First-principles data

compound, symmetry, method, result
V4CaNa2O12, P4/nbm, DFT-r2SCAN, electric field gradient (EFG) V_zz at sodium nuclei 0.90 ×10²¹ V/m²; quadrupole asymmetry parameter for sodium 0.38; magnitude of the Na quadrupole coupling constant 2.28 MHz; highest Na NQR frequency 1.16 MHz; electric field gradient (EFG) V_zz at calcium nuclei 1.38 ×10²¹ V/m²; quadrupole asymmetry parameter for calcium 0.00
AlPd14V, P4/mmm, DFT-r2SCAN, electric field gradient (EFG) V_zz at vanadium nuclei -0.53 ×10²¹ V/m²; quadrupole asymmetry parameter for vanadium 0.00; magnitude of the V quadrupole coupling constant 0.670 MHz; highest V NQR frequency 0.144 MHz; electric field gradient (EFG) V_zz at aluminum nuclei -0.38 ×10²¹ V/m²; quadrupole asymmetry parameter for aluminum 0.00